Calculated properties

La$_5$Ru$_2$Pd (space group I4/mcm, tetragonal); r2SCAN; permittivity at 633 nm (ε1): -4.9; permittivity at 633 nm (ε2): 25
La$_3$Ni$_2$Al$_3$ (space group Cmcm, orthorhombic); r2SCAN; permittivity at 633 nm (ε1): -4.9; permittivity at 633 nm (ε2): 20
Zr$_2$Au (space group I4/mmm, tetragonal); r2SCAN; permittivity at 633 nm (ε1): -0.76; permittivity at 633 nm (ε2): 27
Y$_5$Ge$_4$ (space group Cmce, orthorhombic); r2SCAN; permittivity at 633 nm (ε1): 4.9; permittivity at 633 nm (ε2): 14
Sr2Ir3Ge (space group R-3m); r2SCAN; permittivity at 633 nm (ε1): -13; permittivity at 633 nm (ε2): 24
LaCoRuSi$_2$ (space group I-4m2, tetragonal); r2SCAN; permittivity at 633 nm (ε1): 3.5; permittivity at 633 nm (ε2): 17
La6Zn5Ge (space group Cmmm); r2SCAN; permittivity at 633 nm (ε1): -6.5; permittivity at 633 nm (ε2): 22
Zr$_3$Co$_3$Ga (space group Cmcm, orthorhombic); r2SCAN; permittivity at 633 nm (ε1): 1.5; permittivity at 633 nm (ε2): 25
Ba$_2$MgAl$_3$Ge$_4$ (space group P-4m2, tetragonal); r2SCAN; permittivity at 633 nm (ε1): 9.5; permittivity at 633 nm (ε2): 16
LuPtSn (space group P-62m, hexagonal); r2SCAN; permittivity at 633 nm (ε1): 5.6; permittivity at 633 nm (ε2): 21
LaIn$_2$Pb (space group P4/mmm, tetragonal); r2SCAN; permittivity at 633 nm (ε1): -18; permittivity at 633 nm (ε2): 21
Mg$_4$Rh$_5$Ge (space group P4/mmm, tetragonal); r2SCAN; permittivity at 633 nm (ε1): -4.7; permittivity at 633 nm (ε2): 15
Ca$_2$Pd$_3$Bi$_2$ (space group C2/m, monoclinic); r2SCAN; permittivity at 633 nm (ε1): -0.35; permittivity at 633 nm (ε2): 14
LaZnAl$_3$ (space group I-4m2, tetragonal); r2SCAN; permittivity at 633 nm (ε1): 0.43; permittivity at 633 nm (ε2): 27
PtCuAl$_4$ (space group P4/mmm, tetragonal); r2SCAN; permittivity at 633 nm (ε1): -12; permittivity at 633 nm (ε2): 4.7
TiMnCu$_4$Al$_2$ (space group P4/mmm, tetragonal); r2SCAN; permittivity at 633 nm (ε1): 2.3; permittivity at 633 nm (ε2): 16